Simulation summary

DFT-r2SCAN gives ordered W0.5Mo0.5C [Pmm2] an E_f of -0.17 eV atom⁻¹.

r2SCAN+rVV10 predicts that Hg2InGa3Te8 [C2] has an average volume per atom of 32.6 Å³/atom.

DFT-r2SCAN predicts that TaCoP [Pnma] has an average volume per atom of 12.5 Å³/atom.

DFT-HSE06 predicts that CsNa2H3 [Immm] has a calculated minimum direct band gap of 4.37 eV.

DFT-r2SCAN gives NaEuO(SO4) [Cmme] an average volume per atom of 13.4 Å³/atom.

DFT-r2SCAN predicts that NaLu2AuTe4 [R3m] has a theoretical density of 7.36 g/cm³, an energy relative to competing phases of 71 meV atom⁻¹ and an E_coh per atom of 3.96 eV atom⁻¹.

r2SCAN+U predicts that Li4V3O8 [R-3m] has an average volume per atom of 9.0 Å³/atom.

r2SCAN+rVV10 gives Pa2O4S [R-3m] a theoretical density of 8.13 g/cm³, an energy relative to competing phases of 30 meV atom⁻¹ and an E_coh per atom of 7.46 eV atom⁻¹.

r2SCAN+U predicts that Mn3O4 [Cmmm] has an E_f of -1.94 eV atom⁻¹. Measurements on Mn3O4 (I41/amd) find a formation enthalpy of -1387 kJ/mol (298 K).

r2SCAN+rVV10 gives Cs2AuTlGe4 [Pmmn] an average volume per atom of 33.9 Å³/atom.

DFT-PBE gives K2NaMnP2 [Ibam] an E_f of -0.38 eV atom⁻¹.

DFT-HSE06 gives RbSn2IF4 [C2/m] a calculated minimum direct band gap of 3.60 eV, a theoretical density of 4.37 g/cm³ and an energy relative to competing phases of 22 meV atom⁻¹.

DFT-r2SCAN predicts that cubic CsSrCl3 (NM calculation) has an E_f of -2.62 eV atom⁻¹.

DFT-r2SCAN gives Na2PdSe2 [Immm] an average volume per atom of 22.3 Å³/atom.

DFT-r2SCAN gives Mo4CoB3 [I4/mcm] a bulk modulus B of 317 GPa.

DD-r2SCANH with spin-orbit coupling gives anti-Ruddlesden–Popper Ba4As2O an excess of the smallest direct bandgap over the fundamental bandgap at the DD-r2SCANH level of 0.00 eV.

r2SCAN+D4 gives Se8IBr [P1] a net magnetic moment μ of 0.00 μB/atom.

DFT-r2SCAN gives Zr3Fe4Ge4 [Immm] a theoretical density of 7.58 g/cm³, an energy relative to competing phases of 36 meV atom⁻¹, an E_coh per atom of 5.14 eV atom⁻¹ and a Fermi-level density of states of 0.49 per eV per atom.

DFT-HSE06 gives AcVO4 [I41/amd] a calculated minimum direct band gap of 4.74 eV.

DFT-r2SCAN gives CoO(OH) [R3m] (no spin) an E_f of -1.25 eV atom⁻¹.

DFT-r2SCAN gives RbRaBr3 [Pnma] a theoretical density of 4.56 g/cm³, an energy relative to competing phases of 26 meV atom⁻¹ and an E_coh per atom of 3.51 eV atom⁻¹.

r2SCANh predicts that KNaCaSn [P4/nmm] has an E_f of -0.41 eV atom⁻¹.

DFT-r2SCAN predicts that CaHgO2 [R-3m] has a bulk modulus B of 77 GPa.

r2SCAN+rVV10 gives KAgO2 [P21/c] an E_f of -0.74 eV atom⁻¹.